First-principles data

At the HSE level, B on Si's site next to B on Si's site in HfSiO4 (space group I41/amd) (charge -1, spin 1/2, about C1 symmetry, nucleus: O with 1 B at 1.44 Å and 2 Hf at 2.13 to 2.21 Å, 2.48 Å from the atom with the most spin) (remark: this charge is never the stable one) shows an isotropic ¹⁷O hyperfine coupling a of -4.61 MHz, an axial ¹⁷O hyperfine coupling b (A∥ = a + 2b) of -8.75 MHz, a quadrupole coupling eQVzz/h of ¹⁷O of -3.75 MHz, a field-gradient asymmetry η of 0.51, a net spin on the atom (in its Voronoi cell) of 0.049 electrons and a net s spin on the atom (in its PAW sphere) of 0.001 electrons. According to r²SCAN ΔSCF on r²SCAN+rVV10 geometries, a Cl atom (in BCl2; bonded to B; one of 2 alike) of reacted BCl3 (split into CH3BCl2 (with CH3 from the slab, with no bond to the surface) and Cl (on Si)) on amorphous SiO2 bearing 2.1 trimethylsiloxy (OSiMe3) groups and 2.1 OH per nm² (coverage 0.69 per nm²) (remark: its lab check passed, but had no case like this; one small patch, and a learned potential made the glass; the surface is metastable, as it has a lower form; other products may be lower) has a core-level Cl 2p3/2 binding energy (from the vacuum level of the adsorbate-free surface, calibrated to one measured line) of 205.09 eV. At the rev-vdW-DF2 level, AlCpCl adsorbed on Al-terminated D023-ZrAl3(110) shows a net Bader charge on the adsorbate of -0.73 e, a work function change on adsorption (one adsorbate per 1.47 nm²) of -0.19 eV and a highest harmonic wavenumber of the adsorbate of 3134 cm-1. At the r²SCAN+rVV10 level, the band of the Hf-F stretch of F bonded to Hf and Mo (the higher in wavenumber of 2 such; 2 modes per cell) at the reacting site before the step O-MoF5* + H2O → O-MoF4(OH)* + HF (earlier: MoF6 binds at O-H and loses F as HF) on hydroxylated m-HfO2(-111) surface (OH coverage: 2.3 nm⁻² terminal, 2.3 nm⁻² bridging) (1.3 nm² cell) (remark: such values missed their lab check in r2SCAN+rVV10; other bonds also changed, which the equation doesn't show; less sure, as it couples to atoms that were held) shows a harmonic wavenumber of the band's lowest mode of 465 cm-1, a harmonic wavenumber of the band's highest mode of 476 cm-1, a harmonic wavenumber (as seen by a field normal to the surface) of 476 cm-1 and a harmonic wavenumber (as seen by a field parallel to the surface) of 468 cm-1.